Simulation summary

SiMe3(OH) adsorbed on α-cristobalite SiO2(101) with 4.9 single silanols per nm², molecular adsorption, coverage 0.61 nm⁻²; RPBE-D3//r²SCAN+rVV10 (remark: the same calculation in r2SCAN+rVV10 missed its lab check); binding energy to the surface (negative if bound) -0.81 eV